Calculated properties

r2SCAN+rVV10 predicts that gaseous InF2(NMe2) has an E(dimer) − 2E(monomer), per dimer of -2.72 eV.

RPBE//r2SCAN+rVV10 predicts that gaseous Ga(C2H5)3 (remark: only r2SCAN+rVV10 has a lab check's verdict) has an E(dimer) − 2E(monomer), per dimer of 0.54 eV.

ωB97M-V//r2SCAN+rVV10 gives gaseous AlCl3 (remark: only r2SCAN+rVV10 has a lab check's verdict) an E(dimer) − 2E(monomer), per dimer of -1.37 eV.